| formula | functional | result |
|---|---|---|
| tetragonal Ca₄Sb₂O(001)/cubic Ca₃BiN(100) heterojunction, fit 2 | r2SCAN+rVV10 with HSE06 band edges | valence band offset E_v(Ca₄Sb₂O) − E_v(Ca₃BiN) -1.69 eV; conduction band offset E_c(Ca₄Sb₂O) − E_c(Ca₃BiN) -1.03 eV |
| tetragonal ZnGeP₂(110)/tetragonal CuGaSe₂(110) heterojunction | r2SCAN+rVV10 with HSE06 band edges | valence band offset E_v(ZnGeP₂) − E_v(CuGaSe₂) -0.0286 eV; conduction band offset E_c(ZnGeP₂) − E_c(CuGaSe₂) 0.475 eV |
| I41/amd HfSiO4(101) on Fd-3m Si(110), fit 2 | r2SCAN+rVV10 with HSE06 band edges | valence band offset E_v(HfSiO₄) − E_v(Si) -2.97 eV; conduction band offset E_c(HfSiO₄) − E_c(Si) 3.21 eV |
| Fm-3m Na2O(110) on I41/amd BaCu2O2(001), fit 2 | r2SCAN+rVV10 with HSE06 band edges | valence band offset E_v(Na₂O) − E_v(BaCu₂O₂) -0.827 eV; conduction band offset E_c(Na₂O) − E_c(BaCu₂O₂) 0.181 eV |
| monoclinic SrGeO₃(101̄)/monoclinic SrSiO₃(101̄) heterojunction | r2SCAN+rVV10 with HSE06 band edges | valence band offset E_v(SrGeO₃) − E_v(SrSiO₃) 0.103 eV; conduction band offset E_c(SrGeO₃) − E_c(SrSiO₃) -1.09 eV |
| rhombohedral AlF₃(101̄1)/rhombohedral ZnSnF₆(011̄2) heterojunction | r2SCAN+rVV10 with HSE06 band edges | valence band offset E_v(AlF₃) − E_v(ZnSnF₆) -0.519 eV; conduction band offset E_c(AlF₃) − E_c(ZnSnF₆) 3.90 eV |
| Fm-3m Li2Te(111) on Fm-3m Li2S(111) | r2SCAN+rVV10 with HSE06 band edges | valence band offset E_v(Li₂Te) − E_v(Li₂S) 0.811 eV; conduction band offset E_c(Li₂Te) − E_c(Li₂S) -0.594 eV |
| Fm-3m NaCl(100) on F-43m CuI(100) | r2SCAN+rVV10 with HSE06 band edges | valence band offset E_v(NaCl) − E_v(CuI) -3.62 eV; conduction band offset E_c(NaCl) − E_c(CuI) 0.512 eV |